compound & symmetry & system & method & remark & result \\
\hline
tetragonal ZrSiO$_{4}$ & I4$_{1}$/amd, #141 & complex of the O vacancy and the Si vacancy & PBE0 & v_O–v_Si(+2) can rearrange into a lower defect; the host may rearrange around v_O–v_Si(+2); the host may rearrange around v_O–v_Si(+1); v_O–v_Si can rearrange into a lower defect & transition level ε(2+/+) measured from the VBM 1.68 eV \\
tetragonal CrCoPt$_{2}$(111) & P4/mmm, #123 & terminated by CrCoPt$_{2}$ over CrCoPt$_{2}$ & r2SCAN & - & sphere-integrated magnetisation of the outermost cobalt atoms 2.16 Bohr magnetons; sphere-integrated magnetisation of the outermost chromium atoms 3.44 Bohr magnetons \\
orthorhombic ordered W$_{0.25}$Mo$_{0.75}$(110) & Cmcm, #63 & terminated by 2 Mo over WMo & r2SCAN & - & surface formation energy 3.18 J/m2 \\
c-BAs & - & complex of Be replacing B and Si replacing B & r2SCAN & - & E$_{bind}$ (positive = bound) for Be$_\text{B}^{-}$ + Si$_\text{B}^{+}$ ⇌ (Be$_\text{B}$-Si$_\text{B}$)$^{0}$ 0.48 eV \\
bixbyite In$_{2}$O$_{3}$ & Ia$\bar{3}$, #206 & O vacancy & HSE06 & - & transition level ε(2+/+) measured from the VBM 2.52 eV; transition level ε(2+/+) measured down from the CBM 0.08 eV \\
monoclinic Sr(H$_{2}$PO$_{2}$)$_{2}$ & C2/c, #15 & - & r²SCAN+rVV10 & - & exfoliation energy per unit area 11.7 meV/Å^2; layer exfoliation energy (ΔE$_{exf}$) 18 meV atom⁻¹; ionisation energy of the monolayer 6.47 eV; monolayer EA 0.49 eV \\
sulvanite Cu$_{3}$NbSe$_{4}$ & - & neutral Se vacancy, μ_Se at the Se-rich limit & r2SCAN & - & formation energy E$_{f}$ 4.04 eV \\
cubic ordered GaSb$_{0.125}$As$_{0.875}$ & F$\bar{4}$3m, #216 & O replacing As, 24g site at (0.0, 0.25, 0.25) & r²SCAN with HSE06 band edges & - & transition level ε(+/−) measured from the VBM 0.38 eV; transition level ε(+/−) measured down from the CBM 0.53 eV \\
monoclinic Y$_{3}$BiO$_{3}$ & C2/m, #12 & O vacancy, Wyck. 4i, x/a = 0.34, y/b = 0, z/c = 0.99 & HSE06 & further charges may be stable & transition level ε(0/−) measured from the VBM 0.41 eV; transition level ε(0/−) measured down from the CBM 0.30 eV; transition level ε(−/2−) measured from the VBM 0.47 eV; transition level ε(−/2−) measured down from the CBM 0.24 eV \\
monoclinic Y$_{2}$Bi$_{2}$O$_{7}$(10$\bar{1}$) & P2$_{1}$, #4 & terminated by O over Bi & r2SCAN & - & surface formation energy 0.70 J/m2 \\
chekhovichite (Bi$_{2}$Te$_{2}$O$_{5}$(TeO$_{3}$)$_{2}$) & - & Fe replacing Te, 4e site (0.04, 0.16, 0.25) & HSE06 & further charges may be stable & transition level ε(4+/+) measured from the VBM 0.65 eV; transition level ε(4+/+) measured down from the CBM 3.41 eV; transition level ε(+/0) measured from the VBM 0.67 eV; transition level ε(+/0) measured down from the CBM 3.40 eV; transition level ε(0/−) measured from the VBM 0.93 eV; transition level ε(0/−) measured down from the CBM 3.14 eV \\
B1 MgO & - & complex of B replacing Mg and N replacing O & HSE06 & - & metastable transition level ε(0/−) measured from the VBM 6.40 eV; metastable transition level ε(0/−) measured down from the CBM 0.14 eV; metastable transition level ε(−/2−) measured from the VBM 6.06 eV; metastable transition level ε(−/2−) measured down from the CBM 0.48 eV \\
L10 MnGa & P4/mmm, #123 & dilute Mo dopant & r2SCAN & it replaces Mn; with a chemical potential of -0.4 eV for the replaced atom & enthalpy of dissolution of the solute from its elemental form 0.44 eV \\
orthorhombic CsB$_{3}$O$_{5}$(001) & P2$_{1}$2$_{1}$2$_{1}$, #19 & terminated by a half-occupied layer of O over B, a half-occupied layer of O, O, Cs, B, B, O, O, O, O, B, B, Cs, O, 2 O, B, B, 2 O and O, from the bulk band edges & HSE06 & - & electron affinity (EA) 1.41 eV \\
monoclinic Y$_{2}$FeCrO$_{6}$(111) & P2$_{1}$/c, #14 & terminated by O over 3 O, from the bulk band edges & HSE06 & - & electron affinity (EA) 3.58 eV \\
anatase TiO2 & I41/amd & interstitial O & HSE06 & further charges may be stable & PL band width W(300 K) for electron capture by the +3 state 0.85 eV \\